Computed values

Crystal	System	Functional	Remark	Result
Ru(hcp)(0001) / a-Ti3SiN4, about 10 Å, melt-quenched / Ru(hcp)(0001)	3-sample average of small cells, stacking order bottom to top, parallel close-packed rows	r2SCAN + Landauer transport	this method missed its lab check on sharp joins of pure metals; a learned potential made the glass	specific resistance 6.55 fΩ m²
CsCl-type NiAl(110)/6.9 F atoms per nm²/CsCl-type NiAl(110) junction	bottom-to-top order, close-packed directions parallel	LAK + Landauer transport	the same calculation in r2SCAN missed its lab check on sharp joins of pure metals; an idealized interface; a lower structure may exist	specific resistance 1.14 fΩ m²; mean electron reflection probability 53.9 %; Landauer conductance per area 0.4724 ×10¹⁵ S/m²
rocksalt-TiC(001)/fcc-Cu(111) interface	stacking from bottom to top, 3:5 coincidence cell, strain ≤ 1.3%, close-packed rows rotated by 14° from one crystal to the next	LAK + Landauer transport	the same calculation in r2SCAN missed its lab check on sharp joins of pure metals; an idealized interface	specific resistance 41.3 fΩ m²; mean electron reflection probability (incident from the lower TiC) 92.5 %; mean electron reflection probability (incident from the upper Cu) 97.9 %; Landauer conductance per area 0.02303 ×10¹⁵ S/m²
D022 Al3Ti(112) / 2.4 O atoms per nm² / D022 Al3Ti(112) junction	bottom-to-top order, close-packed directions parallel, both leads aligned	r2SCAN + Landauer transport	this method missed its lab check on sharp joins of pure metals; an idealized interface; it has moments that may be an artifact	specific resistance 1.09 fΩ m²; mean electron reflection probability 35.9 %; Landauer conductance per area 0.3304 ×10¹⁵ S/m²
the asymmetric 52.2° grain boundary (3 -4 0)/(2 -11 10) (Σ75) in CsCl-type RuAl	-	PBEsol + Landauer transport	the same calculation in r2SCAN missed its lab check on pure metals' clean boundaries	specific resistance 1.28 fΩ m²; mean electron reflection probability (incident from the (3 -4 0) grain) 63.5 %; mean electron reflection probability (incident from the (2 -11 10) grain) 63.6 %; Landauer conductance per area 0.4970 ×10¹⁵ S/m²
Σ31 (7-32)[11-2] symmetric tilt grain boundary in fcc Cu	-	LAK + Landauer transport	the same calculation in r2SCAN missed its lab check; a lower structure may exist	specific resistance 0.0968 fΩ m²; mean electron reflection probability 9.91 %; Landauer conductance per area 1.023 ×10¹⁵ S/m²
the C40 TaSi2(0001) / 7 atomic planes of Ta-terminated rock-salt TaN(111) / C40 TaSi2(0001) junction	listed from the bottom up, matched at 3:7:3 surface cells, strained by up to 0.4%, each crystal's close-packed rows turned from the last one's by 17° then 17°	PBEsol+SOC + Landauer transport	the same calculation in r2SCAN missed its lab check on sharp joins of pure metals; an idealized interface	specific resistance 4.79 fΩ m²; mean electron reflection probability 61.9 %; Landauer conductance per area 0.1293 ×10¹⁵ S/m²
the fcc Rh(111) / Rh2Si-terminated MnP-type RhSi(101) junction	listed from the bottom up, matched at 12:3 surface cells, strained by up to 2.4%, close-packed rows parallel	LAK + Landauer transport	the same calculation in r2SCAN missed its lab check on sharp joins of pure metals; an idealized interface; may not be converged; sensitive to the cell, as the crystal has few channels	specific resistance 5.72 fΩ m²; mean electron reflection probability (incident from the lower Rh) 94.7 %; mean electron reflection probability (incident from the upper RhSi) 38.4 %; Landauer conductance per area 0.1164 ×10¹⁵ S/m²
interface between two Si-terminated fluorite CoSi2(111) slabs with 14.7 interfacial O atoms per nm²	order bottom → top, close-packed rows parallel, leads in twin relation	LAK + Landauer transport	the same calculation in r2SCAN missed its lab check on sharp joins of pure metals; an idealized interface	specific resistance 61.3 fΩ m²; mean electron reflection probability 98.0 %; Landauer conductance per area 0.01598 ×10¹⁵ S/m²
the Σ13 (31-40) twin boundary in WC-type TaN	-	PBEsol + Landauer transport	the same calculation in r2SCAN missed its lab check on pure metals' clean boundaries; a lower structure may exist; sensitive to the cell, as the crystal has few channels	specific resistance 549 fΩ m²; mean electron reflection probability 96.1 %; Landauer conductance per area 0.001751 ×10¹⁵ S/m²
the fcc Cu(111) / 1 atomic plane of bcc Ta(110) / fcc Cu(111) junction	listed from the bottom up, matched at 14:10:14 surface cells, strained by up to 2.1%, each crystal's close-packed rows turned from the last one's by 9° then 9°, the two leads aligned	r2SCAN + Landauer transport	this method missed its lab check on sharp joins of pure metals; an idealized interface; a layer is distorted or partly rebuilt; a lower structure may exist	specific resistance 0.983 fΩ m²; mean electron reflection probability 52.3 %; Landauer conductance per area 0.5324 ×10¹⁵ S/m²
asymmetric 52.2° grain boundary (3 -4 0)/(2 -11 10) (Σ75) in bcc Nb	-	PBEsol + Landauer transport	the same calculation in r2SCAN missed its lab check; may depend on the cell's size	specific resistance 0.639 fΩ m²; mean electron reflection probability (incident from the (3 -4 0) grain) 54.8 %; mean electron reflection probability (incident from the (2 -11 10) grain) 54.6 %; Landauer conductance per area 0.8555 ×10¹⁵ S/m²
(111)/[1-10] STGB in C11b WSi2	-	PBEsol + Landauer transport	the same calculation in r2SCAN missed its lab check on pure metals' clean boundaries; sensitive to the cell, as the crystal has few channels	specific resistance 8.92 fΩ m²; mean electron reflection probability 56.9 %; Landauer conductance per area 0.06375 ×10¹⁵ S/m²
asymmetric 44.4° grain boundary (1 -11 5)/(-1 -1 1) (Σ21) in bcc W	-	PBEsol + Landauer transport	the same calculation in r2SCAN missed its lab check; a form of nearly equal energy has another resistance	specific resistance 1.15 fΩ m²; mean electron reflection probability (incident from the (1 -11 5) grain) 51.7 %; mean electron reflection probability (incident from the (-1 -1 1) grain) 51.5 %; Landauer conductance per area 0.4507 ×10¹⁵ S/m²
the Σ25 (534)[11-2] symmetric tilt grain boundary in rock-salt TiN	-	r2SCAN + Landauer transport	this method missed its lab check on pure metals' clean boundaries; may not be converged	specific resistance 1.10 fΩ m²; mean electron reflection probability 59.0 %; Landauer conductance per area 0.5370 ×10¹⁵ S/m²
the fcc Ir(111) / 4 atomic planes of hcp Re(0001) / fcc Ir(111) junction	listed from the bottom up, strained by up to 1%, close-packed rows parallel, the two leads aligned	LAK + Landauer transport	the same calculation in r2SCAN missed its lab check on sharp joins of pure metals; an idealized interface	specific resistance 1.14 fΩ m²; mean electron reflection probability 67.6 %; Landauer conductance per area 0.5928 ×10¹⁵ S/m²